Calculated properties

tetragonal GaBe₃Pd₅Li (space group P4/mmm) by r2SCAN meta-GGA -> heat of formation -0.6 eV/atom
Ba2Cr2N5 (space group C2/c) by r2SCAN meta-GGA -> heat of formation -0.9 eV/atom
tetragonal LuBa₂O₃F (space group P4/nmm) by HSEsol -> heat of formation -3.4 eV/atom
Ni3V2O8 (space group Cmce) by r2SCAN+U -> heat of formation -1.9 eV/atom
tetragonal Li₃NaCl₄ (space group I4̄2m) by HSEsol -> heat of formation -1.9 eV/atom
orthorhombic SrSi₂O₂N₂ (space group Cmc2₁) by DFT (PBE) -> heat of formation -2.0 eV/atom
cubic AlTc₂Si (space group Fm3̄m) by r2SCAN meta-GGA -> heat of formation -0.4 eV/atom
CoMn2OsO6 (space group P1) by r2SCAN+U -> heat of formation -1.6 eV/atom